Simulation summary

| formula | system | functional | remark | q_stable at EF = E_VBM of monoclinic HfO₂ [e] | stable charge state at EF = E_CBM of monoclinic HfO₂ [e] |
|---|---|---|---|---|---|
| O atom in an interstitial position near the boundary between monoclinic HfO₂(001) and amorphous SiO₂ | 6.3 Å into the monoclinic HfO2 from interface 1, bonded to 3 Hf + 1 O at charge +2, bonded to 3 Hf at charge -2 | r2SCAN | one site in one model; shallow levels aren't counted; the defect moves or rebonds away from this site; its depth differs with its charge | 2 | -2 |